fcc elemental lead by PBEsol => elastic modulus C44 20.33 GPa, Voigt-Reuss-Hill Poisson ratio ν_VRH 0.373, speed of sound (longitudinal, polycrystalline) 2.387 km/s, aggregate shear-wave velocity VS 1.072 km/s, θD from the mean sound velocity 116.0 K [measured: C44 14.4 GPa (single crystal, 293 K, adiabatic, vibrating rod resonance), Poisson's ratio 0.45 (approximate), longitudinal speed of sound 2.22 km/s, transverse speed of sound 0.7 km/s (isotropic), Debye temperature 88 K (fcc, 298 K)]
Ge1 Si1 Sn2 (P3m1) by BEEF-vdW => DOS near EF (about ±0.2 eV) 0.159 states/eV per atom
titanite (calcium titanosilicate) (C2/c) by PBEsol => calculated band gap Eg 3.08 eV
Fe1 Mn1 Ni4 (Pmmm) by r2SCAN => DOS near EF (about ±0.4 eV) 0.789 states/eV per atom, DOS spin polarization near EF -54.76 %, largest normal-mode wavenumber at the simulation cell's Brillouin-zone center 334.9 1/cm, largest on-site spin moment 3.614 μ_B
Bi2 Ga2 In3 P3 (R3m) by LDA => DOS near EF (about ±0.2 eV) 0.214 states/eV per atom
Br1 C3 N1 (P2_1/m), at p = 2 GPa by PBEsol+D3 (remark: without LO-TO splitting) => maximum zone-center phonon frequency (no LO-TO splitting) 2273 1/cm
lead(II) zirconate (P2_1/m) by r2SCAN => low-frequency dielectric constant 34.7 [measured: PbZrO3 (Pbam): static permittivity 110 (ceramic, 293 K, at 1 MHz)]
Co1 Cu5 (P4/mmm) by r2SCAN+rVV10 => heat of formation 0.06 eV per atom